With PBEsol ΔSCF on r2SCAN+rVV10 geometries, we obtain for a surface Ti atom (bonded to 5 N, and to Cl of the adsorbate; 0.1 Å below the adsorbate-free surface's top heavy atom; one of 3 alike) beside intact adsorbed AlCl3 on bare TiN(100) surface (coverage 0.86 per nm²) (remark: its lab check passed, but had no case like this; its calibration, in a metal, may not carry over) a core-level Ti 2p3/2 binding energy (from the Fermi level, calibrated to one measured line) of 454.80 eV.
With r2SCAN ΔSCF on r2SCAN+rVV10 geometries, we obtain for a surface Ti atom (bonded to H and 8 Si, and to B of the adsorbate; level with the adsorbate-free surface's top heavy atom) beside reacted B2H6 (rearranged) on clean C54-TiSi2(001) (coverage 0.64 per nm²) (remark: its lab check passed, but had no case like this; the thin slab distorts; the surface is metastable, as it has a lower form; its calibration, in a metal, may not carry over; other products may be lower) a core-level Ti 2p3/2 binding energy (from the Fermi level, calibrated to one measured line) of 453.95 eV.
Calculations on a Ti atom (bonded to 3 N at 2.08 to 2.11 Å; in the electrode's outer plane) in a stack of monoclinic HfO2(001) between TiN(111) electrodes with LAK ΔSCF on r2SCAN geometries (remark: atoms' shifts narrowly missed their lab check; one small model of the interface) yield a core-level Ti 2p3/2 binding energy (from the Fermi level, calibrated to one measured line) of 454.59 eV and a core-level Ti 2p binding-energy shift (relative to the mean line inside the electrode) of -0.49 eV.
Calculations on a surface Ti atom (bonded to 5 O, and to O of the adsorbate; 1.2 Å below the adsorbate-free surface's top heavy atom) beside the adsorbed product of the step MoO2Cl2 → MoO2Cl* + Cl* on bare (110) surface of rutile TiO2 (coverage 0.87 per nm²) with HSE06 ΔSCF on r2SCAN+rVV10 geometries (remark: its lab check passed, but had no case like this; its calibration, in a metal, may not carry over; the product may have lower forms; less sure for a transition metal in a compound) yield a core-level Ti 2p3/2 binding energy (from the vacuum level of the adsorbate-free surface, calibrated to one measured line) of 464.37 eV.